First-principles data

Within LDA, GaZnInO4 (space group R3m) (in the unit cell of GaCdInO4) is found to have a direction-averaged hole mass m_h (harmonic mean) of 0.898 m_0.
Within GGA-PBE, GaB2P3 (space group Cmc21) (remark: doubtful: the gap is so narrow that the bands may be inverted) is found to have a direction-averaged hole mass m_h (harmonic mean) of 0.328 m_0.